Computed values

monoclinic Na2AgSbS3 [Cm] by r2SCAN -> magnetization M 0.00 Bohr magnetons per atom
cubic Li2MnSn [Fm-3m] by r2SCAN -> magnetization M 0.00 Bohr magnetons per atom
ThScB4 [P6/mmm] by PBEsol -> magnetization M 0.00 Bohr magnetons per atom
MgBe2F6 [P1] by r2SCAN -> magnetization M 0.00 Bohr magnetons per atom
rhombohedral HgI [R3m] by HSE06+D3 -> magnetization M 0.00 Bohr magnetons per atom
tetragonal CsInSe2 [I-4m2] by r²SCAN+rVV10 -> magnetization M 0.00 Bohr magnetons per atom
LiRh6P4 [P-6m2] by r2SCAN -> magnetization M 0.00 Bohr magnetons per atom
tetragonal Sr4As2O [I4/mmm] by HSE06 -> magnetization M 0.00 Bohr magnetons per atom
orthorhombic GdMn2B6 [Immm] by r2SCAN -> magnetization M 0.00 Bohr magnetons per atom
tetragonal NaInSnTe4 [I-4] by r²SCAN+rVV10 -> magnetization M 0.00 Bohr magnetons per atom
rhombohedral HgPd2Se3 [R-3m] by r²SCAN+rVV10 -> magnetization M 0.00 Bohr magnetons per atom
CuAuCl2 [C2/c] by optB86b-vdW -> magnetization M 0.00 Bohr magnetons per atom
MgPb2As2 [R-3m] by r²SCAN+rVV10 -> magnetization M 0.00 Bohr magnetons per atom
CsScTe3 [Cmcm] by r2SCAN -> magnetization M 0.00 Bohr magnetons per atom
tetragonal Te4I4Br4 [I-4] by r²SCAN+D4 -> magnetization M 0.00 Bohr magnetons per atom
orthorhombic NbRuAs [Ima2] by r2SCAN -> magnetization M 0.00 Bohr magnetons per atom